At the r2SCAN+rVV10 level, the (110) surface of VP in I41md (13.3 Å film) shows a workfunction of 4.26 eV.
According to r2SCAN, a (010)-oriented TiV$_{2}$C surface in Cmcm (4.3-Å-thick slab) has a workfunction of 3.96 eV.
According to r2SCAN, a (100)-oriented Ga$_{4}$NAs$_{2}$Sb surface in I-42m (8.3-Å-thick slab) (remark: doubtful: the cells may differ in a second way, such as a distortion that only some of them made, so their differences needn't come from the stated change) has a workfunction of 4.50 eV.
According to HSE06, a (100)-oriented TaW$_{4}$ surface in I4/m (7.1-Å-thick slab) has a workfunction of 4.43 eV.
According to r2SCAN+SOC, a (110)-oriented BaCa$_{4}$Zn surface in P4/mmm (5.4-Å-thick slab) has a workfunction of 2.61 eV.
At the HSE06 level, a (110)-oriented Sc$_{5}$RhPd$_{4}$ surface in P4/mmm (9.2-Å-thick slab) shows a workfunction of 3.67 eV.
According to r2SCAN, a (100)-oriented Sc$_{2}$HfGe$_{2}$ surface in P4/mbm (3.6-Å-thick slab) has a workfunction of 3.53 eV.
According to PBEsol, the (11-20) surface of Ti4AuZnC2 in P-6m2 (7.6 Å film) has a workfunction of 3.48 eV.
At the PBEsol level, a (001)-oriented A15 iron surface (11.6-Å-thick slab) shows a workfunction of 4.11 eV. In experiments on Fe (Im-3m), the work function is 4.4 eV ((001) face, approximate value).
At the r2SCAN level, a (100)-oriented BaGaSbF surface in P4/nmm (4.8-Å-thick slab) shows a workfunction of 3.64 eV.
According to r2SCAN, a (10-11)-oriented CoPt$_{4}$ surface in R-3m (4.7-Å-thick slab) has a workfunction of 5.69 eV.
According to r2SCAN, a (11-20)-oriented In$_{2}$CoNiSb$_{2}$ surface in R3m (6.5-Å-thick slab) has a workfunction of 4.54 eV.
At the r2SCAN level, a (010)-oriented Zr$_{4}$TiZn surface in Cmmm (12.9-Å-thick slab) shows a workfunction of 3.86 eV.
At the HISS level, a (100)-oriented Hf$_{2}$Mo$_{3}$Ge$_{4}$ surface in P2$_{1}$/c (12.8-Å-thick slab) shows a workfunction of 4.55 eV.
At the r2SCAN level, a (110)-oriented NiAu$_{4}$Cu$_{5}$ surface in P4/mmm (7.9-Å-thick slab) shows a workfunction of 4.91 eV.
According to PBEsol, a (110)-oriented Hf$_{2}$Ti$_{3}$CN$_{4}$ surface in I4mm (8.7-Å-thick slab) has a workfunction of 2.75 eV.
According to r2SCAN+SOC, a (110)-oriented MgAu$_{5}$Cu$_{4}$ surface in P4/mmm (9.0-Å-thick slab) has a workfunction of 4.78 eV.
At the PBEsol level, a (10-11)-oriented Pt$_{4}$Cu surface in R-3m (4.7-Å-thick slab) (remark: doubtful: the cells may differ in a second way, such as a distortion that only some of them made, so their differences needn't come from the stated change) shows a workfunction of 5.79 eV.
According to r2SCAN, Ta substituting for W (next to 6 Se) in a sheet of W2Mo3S2Se8 (16.7% Ta) has a workfunction of 5.60 eV.
At the HSE06 level, a (11-20)-oriented IrCo$_{2}$NiGa$_{4}$ surface in R-3m (6.2-Å-thick slab) (remark: doubtful) shows a workfunction of 4.66 eV.
According to PBEsol, a (010)-oriented Ca$_{3}$Pt$_{4}$Si$_{2}$ surface in C2/m (8.5-Å-thick slab) has a workfunction of 3.71 eV.
According to HISS, a (010) slab of Nb$_{3}$MoRu$_{2}$ (~13 Å thick ({110} of the parent cubic lattice), outermost Ru replaced by Rh) has a workfunction of 4.58 eV.
At the r2SCAN+rVV10 level, a (110) slab of titanium monoboride (TiB) in Pnma (8.1-Å-thick slab) shows a workfunction of 3.93 eV.
At the PBEsol level, the (11-20) surface of Co2MoSi3 in R3m (9.5 Å film) shows a workfunction of 4.72 eV.
According to r2SCAN+SOC, a (110)-oriented YZrZn$_{2}$ surface in P4/mmm (9.6-Å-thick slab) has a workfunction of 3.52 eV.
At the MS1 level, the (101) surface of VSn2 in I4/mcm (10.3 Å film) shows a workfunction of 4.26 eV.
According to PBEsol, the (11-20) surface of Ti3AgTe6 in R-3 (6.6 Å film) has a workfunction of 4.82 eV.
At the r2SCAN-L level, a (11-20)-oriented VCoSi surface in P6$_{3}$mc (7.7-Å-thick slab) shows a workfunction of 4.71 eV.
According to vdW-DF-cx, a (101)-oriented La$_{5}$Ag$_{4}$Cu surface in P4/mmm (14.5-Å-thick slab) has a workfunction of 2.51 eV.
According to N12, the (110) surface of Pt3Sn2 in Pnma (8.9 Å film) has a workfunction of 4.36 eV.
At the PBEsol level, a (100)-oriented Cs$_{2}$OsCl$_{5}$Br surface in I4mm (3.6-Å-thick slab) shows a workfunction of 4.96 eV.
According to r2SCAN, a (100)-oriented Pd$_{2}$In surface in Pnma (11.3-Å-thick slab) (remark: doubtful) has a workfunction of 4.31 eV.